Computed values

According to r2SCAN, a sheet of HfSn2Te3Se3 (remark: doubtful: it includes the strain energy of another functional's geometry) has an alloy formation energy referenced to the corresponding HfSn₂Se₆ and HfSn₂Te₆ sheets of 3.638 meV per atom.
According to PET-MAD-S 1.6 (machine-learned potential), a nanosheet of HfSn₂TeSe₅ has an alloy formation energy referenced to the corresponding HfSn₂Se₆ and HfSn₂Te₆ sheets of 4.917 meV per atom.